## TlPdF5 in P212121
r2SCAN results
shear elastic modulus: 9 GPa
elastic modulus: 23 GPa